| crystal | space group | system | theory | remark | result | experiment |
|---|---|---|---|---|---|---|
| hexagonal La2O3 | P-3m1 | -2% uniaxial strain along [11-20] | PBEsol | - | directional harmonic mean hole mass ⟨1/m_h*⟩⁻¹ 1.353 mₑ; E_strain 1.956 meV/atom; uniaxial stress (tension positive) -1.930 GPa | - |
| SrCa4MgSe6 | C2/m | - | PBEsol | - | directional harmonic mean hole mass ⟨1/m_h*⟩⁻¹ 0.378 mₑ; median optical excitation energy 5.455 eV | - |
| bismuth sulfide | P21/c, no. 14 | - | rev-vdW-DF2 | doubtful: it relaxed to a cell whose proportions differ from the given one's by over 8% | directional harmonic mean hole mass ⟨1/m_h*⟩⁻¹ 0.409 mₑ | - |
| MgCd2Zn3Te6 | Cm, no. 8 | -1.5% (010) biaxial strain | PBEsol | - | directional harmonic mean hole mass ⟨1/m_h*⟩⁻¹ 0.217 mₑ; E_strain 3.529 meV/atom; mean in-plane normal stress in the tension-positive convention -1.155 GPa | - |
| NaLaTi2O6 | P4/mmm | +1% biaxial strain in the (100) plane | r2SCAN | doubtful | directional harmonic mean hole mass ⟨1/m_h*⟩⁻¹ 1.224 mₑ | - |
| TiSHCl | R3m, no. 160 | -1.6% (0001) biaxial strain | rVV10 | - | directional harmonic mean hole mass ⟨1/m_h*⟩⁻¹ 1.098 mₑ; E_strain 5.536 meV/atom; mean in-plane normal stress in the tension-positive convention -3.801 GPa | - |
| silica | P212121, no. 19 | - | BEEF-vdW | - | directional harmonic mean hole mass ⟨1/m_h*⟩⁻¹ 1.937 mₑ | - |
| Pb3GeS2SeTe | I4mm, no. 107 | - | r2SCAN | - | directional harmonic mean hole mass ⟨1/m_h*⟩⁻¹ 0.294 mₑ | - |
| C10H12N2 | P21/c | at 1 GPa | rVV10 | - | directional harmonic mean hole mass ⟨1/m_h*⟩⁻¹ 1.781 mₑ | - |
| C10H6O6 | C2/c, no. 15 | at p = 4.5 GPa | r²SCAN+D3(BJ) | doubtful | directional harmonic mean hole mass ⟨1/m_h*⟩⁻¹ 1.614 mₑ | - |
| Mg3SSe2 | P3m1, no. 156 | - | PBEsol | - | directional harmonic mean hole mass ⟨1/m_h*⟩⁻¹ 0.702 mₑ | - |
| Sc2BiSbTe6 | Cm | - | rVV10 | - | directional harmonic mean hole mass ⟨1/m_h*⟩⁻¹ 0.477 mₑ; Voigt–Reuss–Hill shear modulus 20.04 GPa; Young's modulus (Voigt–Reuss–Hill average) 50.37 GPa; isotropic Poisson ratio (VRH) 0.257 | - |
| Si2CN4 | Aea2, no. 41 | +0.5% uniaxial deformation along [010] | r²SCAN+rVV10 | doubtful | directional harmonic mean hole mass ⟨1/m_h*⟩⁻¹ 2.394 mₑ | - |
| Bi2GeO5 | Cmc21 | -3.6% uniaxial strain along [010] | PBEsol | - | directional harmonic mean hole mass ⟨1/m_h*⟩⁻¹ 1.524 mₑ; E_strain 6.136 meV/atom; uniaxial stress (tension positive) -3.711 GPa | - |
| chalcopyrite zinc silicon phosphide | I-42d, no. 122 | +1.6% (001) biaxial strain, out-of-plane dimension fixed | PBEsol | - | directional harmonic mean hole mass ⟨1/m_h*⟩⁻¹ 0.260 mₑ; E_strain 5.763 meV/atom; mean in-plane normal stress in the tension-positive convention 3.098 GPa | unstrained ZnSiP2 (I-42d): hole mass = 0.4 m_e |
| fluorine | I4/m, no. 87 | at p = 4 GPa | vdW-DF-cx | - | directional harmonic mean hole mass ⟨1/m_h*⟩⁻¹ 4.275 mₑ | - |
| LiTaRuSi | F-43m, no. 216 | - | PBEsol | - | directional harmonic mean hole mass ⟨1/m_h*⟩⁻¹ 0.610 mₑ; Voigt–Reuss–Hill shear modulus 98.58 GPa; Young's modulus (Voigt–Reuss–Hill average) 254.3 GPa; elastic constant C11 281.1 GPa; elastic constant C12 162.4 GPa | - |
| monoclinic benzene (C6H6) | - | - | LMBJ | doubtful | directional harmonic mean hole mass ⟨1/m_h*⟩⁻¹ 3.158 mₑ | - |
| C22H2F10O2Se3 | P-1, no. 2 | - | MS1 | doubtful | directional harmonic mean hole mass ⟨1/m_h*⟩⁻¹ 5.862 mₑ | - |
| CsAgAu2Se2 | C2/c | - | r2SCAN | - | directional harmonic mean hole mass ⟨1/m_h*⟩⁻¹ 0.510 mₑ; total energy with respect to the C2/m configuration with 67% unlike-atom pairs 3.161 meV/atom | - |
| Sr2Sc2O5 | P4/mmm, no. 123 | - | PBEsol+U+SOC | doubtful | directional harmonic mean hole mass ⟨1/m_h*⟩⁻¹ 1.139 mₑ | - |
| La6SbPO6 | Cm, no. 8 | - | r2SCAN | doubtful | directional harmonic mean hole mass ⟨1/m_h*⟩⁻¹ 0.397 mₑ | - |
| Ag2CdSiS3Te | Cm, no. 8 | - | vdW-DF-cx | - | directional harmonic mean hole mass ⟨1/m_h*⟩⁻¹ 0.798 mₑ | - |
| Sc3Y2Ga2N7 | R3m, no. 160 | +1.2% (0001) biaxial strain | r2SCAN | - | directional harmonic mean hole mass ⟨1/m_h*⟩⁻¹ 0.565 mₑ; E_strain 4.502 meV/atom; mean in-plane normal stress in the tension-positive convention 5.240 GPa | - |